Compound & Symmetry & System & Functional & Remark & Result \\
\hline
decomposition of adsorbed SiH to H and Si adatoms over nickel/silicon-terminated NiSi(111) & - & - & optB88-vdW//rev-vdW-DF2 & not checked against measurements & reaction energy for separately adsorbed reactants and products -0.27 eV \\
hydroxylated h-La$_{2}$O$_{3}$(0001) (rearranged, surface OH) after OH → Br substitution at 10.0 nm⁻² & - & removal of one surface atom as LaBr3(g), A = 1.20 nm² per surface cell & rev-vdW-DF2//r2SCAN+rVV10 & not checked against measurements; a rebuilt layer, which a real surface needn't reach; an upper bound & energy cost of removal at the easiest site found, with any ligands abstracted from the surface 3.89 eV \\
aqueous-phase reaction of OH⁻ with Si(OH)$_{3}$-SiH$_{3}$ (Si cluster model) that breaks the Si-Si bond & - & no further explicit waters, etchant at 1 mol/L, associative path & ωB97M-V/SMD//B3LYP-D4 & this method missed its lab check; with so few waters the separated reactants lie too high, so the etchant seems too reactive & effective activation Gibbs energy at 25 °C (maximum rise above the lowest preceding minimum, reactants included) 52.7 kJ/mol; per-bond log10 TST rate (rate in s⁻¹) for 1 M etchant at T = 25 °C 3.6 \\
interstitial oxygen in amorphous indium gallium oxide (In:Ga = 1:5) & - & electron chemical potential at the CBM, ½O$_{2}$ as the reservoir & HSE06 (relaxed in HSE06) & a learned potential made the glass; not checked against measurements, and a related check on crystals missed & formation energy standard deviation among defect sites, charge 0 0.14 eV; formation energy standard deviation among defect sites, charge -1 0.30 eV; formation energy standard deviation among defect sites, charge -2 0.42 eV \\
HBr_ads → Br_ads + H_ads on Al$_{3}$Sc(111), Al/Sc-terminated & - & - & RPBE//rev-vdW-DF2 & the saddle is mainly another motion than the bond's breaking & E$_{a}$ from the adsorbed reactant 0.01 eV; E$_{TS}$ − E(gas-phase reactant) -0.02 eV \\
gas-phase dissociative electron attachment e⁻ + MgCl(NEt2) → MgCl + NEt2⁻ & - & - & ωB97M-V//ωB97X-D3(BJ) & not checked against measurements & thermochemical reaction threshold ΔE(0 K) 2.39 eV \\
hydroxylated α-Al$_{2}$O$_{3}$(0001) surface with 15.3 bridging OH groups per nm² & - & C atom (in a molecule with no bond to the surface; bonded to 3 H and C; one of 2 alike) of intact adsorbed iPrOH, surface concentration Γ = 0.73 nm⁻² & HSE06 ΔSCF on r2SCAN+rVV10 geometries & not checked against measurements & core-level C 1s binding-energy shift (relative to C bonded to 3 H and C in gaseous iPrOH) -0.95 eV \\
dehydrated amorphous SiO$_{2}$ with 1.4 free OH groups per nm² and strained, exposed Si atoms & - & reaction SnCl4 → SnCl3* + Cl*, slab cell with a surface area of 1.45 nm² & rev-vdW-DF2//r2SCAN+rVV10 & r2SCAN+rVV10 missed its lab check on barriers; an unconfirmed saddle; one patch of a glass that a learned potential made; the slab has a lower form & reaction barrier from the adsorbed state 0.54 eV; saddle-point energy relative to the isolated reactants -0.15 eV \\
amorphous In$_{2}$O$_{3}$ & - & O atom (bonded to 3 In at 2.08 to 2.38 Å), non-defective cell, melt-quench realization 4 & LAK on r2SCAN geometries & such values missed their lab check; a learned potential made the glass & ¹⁷O quadrupolar coupling constant C_Q 3.70 MHz \\
amorphous mixed oxide of indium, gallium and zinc in the atomic proportions 3:1:2 & - & O atom (bonded to 2 In and 1 Ga; 2.60 Å from the defect) at interstitial H (charge -1; as H on metal; nearest metals Zn at 1.7 Å, Ga at 1.8 Å, In at 2.6 Å, Ga at 3.2 Å and Zn at 3.2 Å) & LAK on r2SCAN geometries & such values missed their lab check; a learned potential made the glass; usually not the lowest form at this charge & ¹⁷O quadrupolar coupling constant C_Q 5.24 MHz \\
monoclinic hafnium oxide & P2$_{1}$/c, No. 14 & Rh$_{Hf}$, N↑ − N↓ equivalent to 1 μB at q = -4 and 0 μB at q = -5 & HSE06 & one charge is never the lowest (negative U); the host also self-traps holes; such values missed their lab check & luminescence band width at 0 K for capture of a hole by the defect with charge -5 0.42 eV \\
reaction RuBr$_{4}$(g) + e⁻ → RuBr$_{3}$⁺(g) + Br(g) + 2e⁻ & - & - & B2GP-PLYP-D3(BJ)//ωB97X-D3(BJ) & not checked against measurements; a ground state's spin is unsure & thermochemical reaction threshold ΔE(0 K) 11.26 eV \\
gaseous IO⁺ & - & triplet, cation of: iodine monoxide & ωB97X-D3(BJ) & - & distance between O and I 1.781 Å \\
V- and N-doped o-Hf$_{0.5}$Zr$_{0.5}$O$_{2}$ (Pca2₁), V on 12.5% of cation sites and N on 6.25% of anion sites & - & zero external stress, random alloy modelled by one Hf$_{14}$Zr$_{14}$V$_{4}$O$_{60}$N$_{4}$ SQS & r2SCAN+rVV10 & - & ⟨ε^S⟩, static relative permittivity 28.1; clamped static relative permittivity along a (long axis) 20.8; ε$_{22}$^S (static) 31.3; low-frequency dielectric constant along [001], the polar axis, at constant strain 32.3 \\
Rh(111) with 4.0 Br/nm² on the terrace & - & etch step *RhBr + *Br → RhBr2(g) (the Rh is an adatom, and takes Br from the terrace), A = 0.99 nm² per surface cell & r2SCAN+rVV10 & another form of the site takes a further ligand with no barrier; r2SCAN+rVV10's magnetism here may be an artefact; the open-shell product is less sure & ΔE$_{ZPE}$ for the reaction to the separated products -0.02 eV \\
cubic Au1 Ga2 & Fm$\bar{3}$m, No. 225 & r²SCAN geometry & PBEsol + Boltzmann transport with a constant mean free path & the same calculation in r2SCAN missed its lab check & 295 K ordinary Hall coeff. (low field, − for electrons, + for holes) 0.134 ×10⁻¹⁰ m³/C \\